Computed values

Calculations on an O atom (neighbours Ga at 1.90 Å (which has 4 O), In at 2.13 Å (5 O), In at 2.14 Å (5 O); 2.67 Å from the defect) at an O vacancy (charge 0; the missing O was bonded to 1 In, 1 Ga and 1 Zn; nearest metals In at 1.8 Å, Zn at 1.9 Å, Ga at 2.3 Å, In at 2.9 Å and In at 3.5 Å) in a-InGaZnO$_4$ with HSE06 on r2SCAN geometries (remark: such values missed their lab check; a learned potential made the glass) yield a quadrupole coupling C_Q of ¹⁷O of 3.55 MHz and a field-gradient asymmetry η of 0.62.